| compound | space group | theory | result |
|---|---|---|---|
| LiU6Be2 | No. 191 | r²SCAN | shear modulus 176 GPa; E-modulus 387 GPa |
| ScNbGe | No. 129 | r²SCAN | mean atomic volume 19 Å³ per atom |
| RbCuHfS3 | No. 63 | r²SCAN+rVV10 | mean atomic volume 22 Å³ per atom |
| NiBeP | No. 62 | GGA-PBE | calculated density 4.72 g/cm³; decomposition energy (negative if stable) 78 meV atom⁻¹; cohesive energy Ec 4.34 eV per atom; density of states at the Fermi energy 0.44 per eV per atom |
| NaCr2F6 | No. 4 | r²SCAN+U | largest altermagnetic band splitting 0.00 eV; average altermagnetic spin splitting 0.001 eV; energy of the lowest non-altermagnetic order relative to the lowest altermagnetic order 1.4 meV per magnetic atom |
| Sr3Re2O9 | No. 166 | r²SCAN | magnetic moment per atom 0.0 Bohr magnetons per atom |
| Bi2Th3O7Se2 | No. 166 | r²SCAN+rVV10 | calculated density 9.21 g/cm³; cohesive energy Ec 6.52 eV per atom |
| MnZn2 | No. 191 | GGA-PBE | calculated density 7.27 g/cm³; decomposition energy (negative if stable) 48 meV atom⁻¹; cohesive energy Ec 2.01 eV per atom; density of states at the Fermi energy 0.42 per eV per atom |
| LiMnPO4·6H2O | No. 146 | r²SCAN+U+rVV10 | calculated direct band gap 3.96 eV |
| Hf3Zr2CoSn3 | No. 193 | r²SCAN | maximum atomic magnetic moment μ_max 1.33 Bohr magnetons; magnetization 0.04 T; absolute value of the spin polarization at EF 4 %; energy change from FM to the most stable non-FM ordering 21 meV per magnetic atom |
| uranyl dichloride | No. 62 | r²SCAN+rVV10 | calculated direct band gap 2.16 eV |
| CdFeF4 | I4/mcm | r²SCAN+U | calculated energy band gap 1.8 eV |
| Mn2TiGa | No. 225 | r²SCAN | maximum atomic magnetic moment μ_max 3.21 Bohr magnetons; magnetization 0.98 T; absolute value of the spin polarization at EF 26 % |
| Ba2TaMoO6 | No. 63 | r²SCAN | heat of formation -3.0 eV per atom |
| K3CuF5 | No. 15 | r²SCAN | mean atomic volume 16 Å³ per atom |
| CsB2F7 | No. 8 | HSE | mean atomic volume 18 Å³ per atom |